Computed values

* formation of the CHF2⁺/O⁻ ion pair in electron collisions with free CHF2O molecules, parent molecule: difluoromethoxy radical: ωB97M-V//ωB97X-D3(BJ) (remark: not checked against measurements) thermochemical reaction threshold ΔE(0 K) 11.45 eV
* gas-phase dissociative electron attachment e⁻ + InMe(AsH3) → In(AsH3)⁻ + CH3: PBE0-D3(BJ)//ωB97X-D3(BJ) (remark: not checked against measurements) thermochemical reaction threshold ΔE(0 K) 1.68 eV
* gas-phase ion-pair formation e⁻ + nacnac → CH3NC(CH3)CHC(CH3)N⁺ (rearranged) + CH3⁻ + e⁻, parent molecule: the neutral radical of the N,N'-dimethyl-2,4-pentanediiminato ligand: PBE0-D3(BJ)//ωB97X-D3(BJ) (remark: not checked against measurements) thermochemical reaction threshold ΔE(0 K) 8.44 eV
* gas-phase dissociative electron attachment e⁻ + InCl2(OPh) → InCl2⁻ + OPh: PBE0-D3(BJ)//ωB97X-D3(BJ) (remark: not checked against measurements) thermochemical reaction threshold ΔE(0 K) -1.15 eV
* gas-phase dissociative electron attachment e⁻ + SiH3(CH2SiMe3) → SiH2(CH2SiMe3)⁻ + H: B2GP-PLYP-D3(BJ)//ωB97X-D3(BJ) (remark: not checked against measurements) thermochemical reaction threshold ΔE(0 K) 2.64 eV
* gas-phase ion-pair formation e⁻ + SnH3Ph → SnH2Ph⁺ + H⁻ + e⁻: r²SCAN-D4//ωB97X-D3(BJ) (remark: not checked against measurements) thermochemical reaction threshold ΔE(0 K) 9.18 eV
* the gas-phase ion-pair formation e⁻ + CF3COMe → CF3C(O)CH2⁺ (rearranged) + H⁻ + e⁻, parent molecule: 1,1,1-trifluoroacetone: B2GP-PLYP-D3(BJ)//ωB97X-D3(BJ) (remark: not checked against measurements) thermochemical reaction threshold ΔE(0 K) 13.17 eV
* dissociative electron capture by gaseous ZnCl2(OH2) to form atomic chlorine and ZnCl(OH2)⁻ (a loose cluster of fragments): PBE0-D3(BJ)//ωB97X-D3(BJ) (remark: not checked against measurements) thermochemical reaction threshold ΔE(0 K) 2.33 eV